crystal  symmetry  case  method  remark  result
Al3NPAs  P3m1  -2.4% uniaxial strain along [0001]  HSE06  -  computed bandgap energy 0.30 eV
orthorhombic Ba₂ZrTiO₆  No. 38  uniaxially strained by +1% along [100], zero transverse strain  rigid-ion Morse (force field)  doubtful  strain energy per atom 1.275 meV/atom; σ_uniaxial (tensile > 0) 2.890 GPa
monoclinic SiGe₅N₈  No. 6  -0.5% uniaxial strain parallel to [010]  HSE06@PBE  -  computed Eg^dir 4.046 eV
orthorhombic PdNiZn₂  No. 47  +1.2% [100]/[001] shear strain  PBE  -  density of states within about 0.2 eV of the Fermi energy 0.284 states/eV per atom; average Fermi velocity 7.853 10⁵ m/s; strain energy per atom 0.263 meV/atom; σ_shear 0.583 GPa
cubic Cs₃ScCl₆  No. 225  lattice fixed to that of Rb₃ScCl₆  AM05  -  computed Eg^dir 4.230 eV
orthorhombic Hf₂MoVO₈  No. 35  -  MACE-MPA-0 (machine-learned potential)  -  bulk modulus K 192 GPa
rhombohedral Al₆MoO₁₂  No. 148  -  PBEsol  -  frequency of the lowest Γ-point optical mode (negative values denote imaginary frequencies) 200.2 cm-1; mean high-frequency relative permittivity 4.732; polarization-averaged long-wavelength refractive index 2.175; linear birefringence (e-ray index minus o-ray index) -0.042
Pd2Ni2GeSi  P-6  +1.8% shear strain between [0001] and [1-100]  PBE  -  density of states within about 0.4 eV of the Fermi energy 0.287 states/eV per atom; strain energy per atom 1.190 meV/atom; σ_shear 1.593 GPa
rhombohedral Ga₇P₄As₂Sb  No. 160  +1.5% uniaxial strain parallel to [0001]  PBE  -  cell length a 4.003 Å; unit-cell parameter c 69.98 Å; calculated density 4.534 g cm⁻³; mean nearest-neighbour distance 2.435 Å; min. Sb–1NN distance 2.577 Å; maximum first-shell bond length around antimony 2.707 Å
tetragonal CsHgBr₃  No. 140  pressurized to 0.5 GPa  PBE  -  calculated density 5.325 g cm⁻³; mean nearest-neighbour distance 3.012 Å; closest interatomic contact involving mercury 2.821 Å
monoclinic Sc₂InGaS₆  No. 8  +2% equibiaxial strain in (001), other strain components zero  PBEsol  -  mean nearest-neighbour distance 2.405 Å; min. In–1NN distance 2.449 Å; maximum first-shell bond length around indium 2.839 Å
Mn2Sb2O5  P-3m1  -  rev-vdW-DF2  -  cell length a 3.349 Å; unit-cell parameter c 12.65 Å; calculated density 5.857 g cm⁻³; mean nearest-neighbour distance 2.213 Å; min. Sb–1NN distance 2.187 Å; maximum first-shell bond length around antimony 2.187 Å
TeSe5  P1  -  PBE+D3(BJ)  -  computed bandgap energy 0.27 eV
cubic Lu₂CoZrO₆  No. 225  -  r2SCAN+rVV10  doubtful  formation energy per atom -2.62 eV/atom
monoclinic Co₄B₃  No. 15  -  r2SCAN  -  net magnetic moment μ 0.54 μB/atom
rhombohedral Ag₂Mn₃VO₈  No. 166  -  PBE+U  -  net magnetic moment μ 0.86 μB/atom